Calculated properties

Formula; Space group; System; Functional; Remark; Result
SrCa3Si2; Pmc21; -; r2SCAN+SOC; The undoped crystal's own electrons and holes change the coefficient by 10 μV/K or more up to 10¹⁸ per cm³ at 600 K and up to 10¹⁹ at 900 K, and the second set's often at heavier doping and lower temperature too. Those values, of which some even have their sign reversed, hang on the gap, and on giving electrons and holes the same relaxation time. r2SCAN usually makes a gap too narrow. HSE06 gives these bands a gap of 0.81 eV; "undoped Seebeck coefficient (a, 600 K) -512 μV/K; undoped Seebeck coefficient (a, 900 K) -350 μV/K; undoped Seebeck coefficient (b, 600 K) -494 μV/K; undoped Seebeck coefficient (b, 900 K) -389 μV/K; undoped Seebeck coefficient (c, 600 K) 226 μV/K; undoped Seebeck coefficient (c, 900 K) 45 μV/K"
tetragonal CuInSiTe4; No. 82; electron carriers; HSE06+SOC; -; "Seebeck coefficient at 300 K (doping 1e+18 per cm³) -516 μV/K; Seebeck coefficient at 300 K (doping 1e+19 per cm³) -321 μV/K; Seebeck coefficient at 300 K (doping 1e+20 per cm³) -148 μV/K; Seebeck coefficient at 300 K (doping 1e+21 per cm³) -49 μV/K"
monoclinic AgO; -; valence-band holes; r2SCAN+SOC; The undoped crystal's own electrons and holes change the coefficient by 10 μV/K or more up to 10¹⁹ per cm³ at 300 K, up to 10²⁰ at 600 K and up to 10²¹ at 900 K, and the second set's often at heavier doping and lower temperature too. Those values, of which some even have their sign reversed, hang on the gap, and on giving electrons and holes the same relaxation time. r2SCAN usually makes a gap too narrow. HSE06 gives these bands a gap of 0.84 eV; "Seebeck coefficient at 900 K (doping 1e+18 per cm³) -64 μV/K; Seebeck coefficient at 900 K (doping 1e+19 per cm³) -60 μV/K; Seebeck coefficient at 900 K (doping 1e+20 per cm³) -15 μV/K; Seebeck coefficient at 900 K (doping 1e+21 per cm³) 168 μV/K"
tetragonal Nb5Se4; No. 87; Nb 3d, reference: niobium, in space group 229; r²SCAN; -; "binding energy from the Fermi level 203.46 eV; binding energy shift 1.16 eV; initial state part of the shift 1.29 eV; screening part of the shift -0.12 eV"